Simulation summary

## amorphous HfO2 with 6.7 F atoms/nm², C atom (bonded to 3 H and C; C-C 1.53 Å) of intact adsorbed Ru(EtCp)2, coverage 0.84 per nm²
r²SCAN ΔSCF on r²SCAN+rVV10 geometries results
remark: its lab check passed, but had no case like this; one small patch, and a learned potential made the glass; the surface is metastable, as it has a lower form
core-level C 1s binding energy (from the vacuum level of the adsorbate-free surface, calibrated to one measured line): 290.30 eV

## α-cristobalite SiO2(101) with 4.9 single silanols per nm², C atom (in C5CrO5; bonded to O and Cr; C-O 1.15 Å, C-Cr 1.89 Å; one of 4 alike) of the adsorbed product of the step Cr(CO)6 → Cr(CO)5* + CO, coverage 0.61 per nm²
r²SCAN ΔSCF on r²SCAN+rVV10 geometries results
remark: its lab check passed, but had no case like this; the product may have lower forms; less sure, as electrons probably drifted into a level that the hole pulls down
core-level C 1s binding energy (from the vacuum level of the adsorbate-free surface, calibrated to one measured line): 292.36 eV